First-principles data

* indium gallium aluminum nitride InGaAlN3 [P21], (001) face, slab thickness = 14.7 Å: HSE06@PBE computed smallest direct gap 2.820 eV
* ordered GaSe0.5S0.5 [P3m1], freestanding sheet, N = 2 layers: HSE06@PBE electron affinity 3.46 eV
* AlB2N3 [Imm2]: PBE volume 7.4 Å³/atom
* SSeZr [P3m1], freestanding sheet, N = 2 layers: LDA (remark: doubtful) electron affinity 5.43 eV
* scheelite-type strontium tungsten oxide, neutral native tungsten interstitial, supercell size: 24 atoms, reference: pure elements: SCAN (remark: doubtful: it includes the strain energy of another functional's geometry) formation energy 4.84 eV
* ordered Cd0.2Hg0.8Se [I-4m2], (100) face, slab thickness = 6.6 Å: AM05 electron affinity 4.35 eV
* ordered Si0.5Ge2.5N4 [I-4]: PBEsol shear modulus (Hill average) 107.5 GPa, Young's modulus (Hill average) 274.5 GPa, highest zone-centre vibration of the computed cell 865.3 cm⁻¹, energy of mixing from Si3N4 and Ge3N4 in the I-43d structure 2.824 meV/atom, Poisson's ratio (Hill average) 0.277, Vickers hardness (empirical estimate) 16.23 GPa
* hcp Hf [P63/mmc], (10-10) surface, 8.2 Å film: PBE density of states within about 0.2 eV of the Fermi level 1.264 states/eV per atom
* yttrium scandium boride YSc3B8 [P6/mmm], carbon-for-boron substitution (site 1 of 2), site fraction 1/16: r2SCAN density of states within about 0.4 eV of the Fermi level 0.269 states/eV per atom
* lead difluoride (PbF2) [Fm-3m], (111) face, slab thickness = 10.4 Å: HSE06 computed band gap 5.61 eV; vs expt.: bulk PbF2 (CaF2 type, Fm-3m): band gap 5.0 eV (approximate)
* tungsten molybdenum carbide WMoC [R3m], (11-20) face, slab thickness = 7.5 Å: optB88-vdW computed band gap 0.00 eV
* ordered Mg0.5Cd0.5TiO3 [R3], tantalum-for-titanium substitution (site 1 of 2), site fraction 1/8: PBE net spin moment of the cell 1 μB, largest spin moment on one atom 0.134 μB
* ordered Cd0.5Zn0.5Te [R3m], (11-20) face, slab thickness = 4.5 Å: PBE+D3(BJ) electron affinity 2.96 eV
* ordered In0.25Ga0.75 [Pmmm]: PBE volume 21.0 Å³/atom
* lithium scandium sulfide LiScS2 [R-3m], antimony-for-sulfur substitution, site fraction 1/14: PBEsol computed gap between filled and empty levels 0.000 eV
* GaGe2Si [P1], neutral vacant gallium site (next to 3 Ga, 4 Ge and 3 Si), periodic cell with 32 atoms: LDA mean outward shift of the defect site's first shell of neighbours -0.041 Å, largest shift of a host atom 0.228 Å
* cobalt nickel silicide CoNiSi4 [P4/mmm], gallium-for-cobalt substitution, site fraction 1/4: PBE lattice constant a 3.872 Å, lattice constant c 5.470 Å, mean distance from the doped site to its 8 nearest neighbours 2.516 Å, change in volume per atom 5.200 %
* BiSbSTe2 [Pm]: PBEsol shortest distance between two atoms 2.589 Å
* cesium rubidium tin chloride CsRbSnCl6 [F-43m], neutral vacant tin site, supercell size: 36 atoms, reference: pure elements: MS2 (remark: doubtful: it includes the strain energy of another functional's geometry) formation energy 8.10 eV
* orthorhombic AgCl2Cs, (001) face, slab thickness = 8.7 Å: RPBE+D3(BJ) (remark: doubtful: it includes the strain energy of another functional's geometry) surface energy 0.47 J/m2
* baddeleyite-type hafnium dioxide, (001) face, slab thickness = 10.3 Å: HSE06@PBE electron affinity 2.78 eV; vs expt.: HfO2 (phase not stated): electron affinity 2.5 eV
* OS6SeZn8 [F-43m]: PBEsol density 4.529 g/cm³, mean distance to the nearest neighbour 2.226 Å, lattice constant a 10.59 Å, mean distance from Se to its 4 nearest neighbours 2.375 Å, mean distance from O to its 4 nearest neighbours 2.082 Å
* full-Heusler Co2GaMn, (110) face, slab thickness = 8.1 Å: PBE work function 4.70 eV
* BrGePPb [Pmn21], freestanding sheet, layer number N = 1: rev-vdW-DF2 mean distance to the nearest neighbour 2.642 Å, height between the outermost atoms 9.294 Å, lattice constant a 3.869 Å, lattice constant b 4.548 Å